Cu6TaVTe8 (P-4m2), neutral Ta-on-Te antisite (next to 3 Cu and 1 Ta), 32-atom cell
functional: vdW-DF-C09
total spin magnetic moment of the cell: 1 μB
maximum atom-resolved spin moment: 0.618 μB

Fr<sub>2</sub>NiF<sub>6</sub> (Fm-3m), H<sub>i</sub><sup>0</sup>, 36-atom supercell
functional: r2SCAN
total spin magnetic moment of the cell: 1.002 μB
maximum atom-resolved spin moment: 0.366 μB